First-principles data

* BiFePb$_2$O$_6$ (010) surface (space group C2/m, monoclinic), 11.3 Å film: r²SCAN (remark: not the ground state) surface energy 0.47 J/m2
* AlCo$_2$Ti (100) surface (space group Imm2, orthorhombic), 9.2 Å film: HSE (remark: doubtful: it includes the strain energy of another functional's geometry) surface energy 2.66 J/m2
* FeRu$_2$Ta (110) surface (space group Fm-3m, cubic), 6.5 Å film: GGA-PBEsol surface energy 2.77 J/m2
* In$_2$AgAu$_2$ (100) surface (space group Pmmn, orthorhombic), 9.2 Å film: PET-OMat-S (machine-learned potential) surface energy 0.55 J/m2
* AuPtW (100) surface (space group P4/nmm, tetragonal), 4.2 Å film: r²SCAN surface energy 2.22 J/m2
* IrCaO$_3$ (110) surface (space group Cmcm, orthorhombic), 9.0 Å film: MACE-MPA-0 (machine-learned potential) surface energy 1.46 J/m2
* Sc$_2$YN$_3$ (100) surface (space group P4/nmm, tetragonal), 9.8 Å film: PET-OMAD-S (machine-learned potential) surface energy 2.36 J/m2
* BiAu (110) surface (space group Fm-3m, cubic), 14.4 Å film: r²SCAN+SOC surface energy 0.54 J/m2
* AlMn$_2$Si (100) surface (space group I4/mmm, tetragonal), 5.6 Å film: GGA-PBEsol surface energy 2.00 J/m2
* Pd$_7$LaAs$_2$ (100) surface (space group I4/mmm, tetragonal), 8.3 Å film: MACE-MPA-0 (machine-learned potential) surface energy 0.98 J/m2
* Ba2Pb (space group Pnma), (001) surface, 15.9 Å film: r²SCAN+rVV10 surface energy 0.84 J/m2
* Cu$_6$Pd$_5$Fe (001) surface (space group Immm, orthorhombic), 11.5 Å film: WC (remark: doubtful: it includes the strain energy of another functional's geometry) surface energy 1.89 J/m2
* Sc$_2$Te$_3$ (010) surface (space group C2/m, monoclinic), 12.2 Å film: r²SCAN+SOC (remark: doubtful: it includes the strain energy of another functional's geometry) surface energy 0.35 J/m2
* GaPt$_6$Ba$_2$As (11-20) surface (space group R-3m, rhombohedral), 13.4 Å film: HSE (remark: doubtful: it includes the strain energy of another functional's geometry) surface energy 0.93 J/m2
* O′3-type Na$_3$SbCo$_2$O$_6$ (010) surface, 9.1 Å film: PET-OMat-S (machine-learned potential) surface energy 0.77 J/m2
* Ti2NbSn (space group Cmcm), (010) surface, 9.6 Å film: DFT-LDA (remark: doubtful: it includes the strain energy of another functional's geometry) surface energy 2.00 J/m2